Computed values

## TlAlPAs (R3m)
SG4 results
remark: doubtful: the gap is so narrow that the bands may be inverted
reciprocal of the direction-averaged inverse hole effective mass: 0.058 mₑ

## Mg₃ScAg₄ (P4/mmm)
DFT-PBEsol results
resistivity ρ at 300 K: 11.4 μΩ-cm

## Pb2Br2ICl (Pm)
rVV10 results
volume: 36.6 Å3/atom

## InGa₃PSb₃ (Amm2)
DFT-PBEsol results
average DOS within approximately ±0.2 eV of the Fermi level: 0.096 states/eV per atom
Hill shear modulus: 26.29 GPa
polycrystalline Young's modulus (Hill): 67.52 GPa
νH: 0.284
HV (empirical estimate): 3.970 GPa
polycrystalline longitudinal elastic wave velocity vl: 4.028 km s⁻¹